CoNiSi2As2 (R3m) / PET-OMat-S (machine-learned potential) (remark: doubtful: it relaxed to a cell whose proportions differ from the given one's by over 8%) / ΔEf: -0.2 eV atom⁻¹
cubic AuO2 (Fd-3m, No. 227) / rVV10 / ΔEf: 0.2 eV atom⁻¹
rhombohedral Ga3Al2P2Sb3 (R3m, No. 160) / DFT (PBE) / ΔEf: -0.3 eV atom⁻¹
cubic TlI (Fm-3m, No. 225) / rSCAN (remark: doubtful: it includes the strain energy of another functional's geometry) / ΔEf: -0.9 eV atom⁻¹; vs experimental value: TlI (Cmcm): formation enthalpy -124 kJ/mol, or -0.643 eV/atom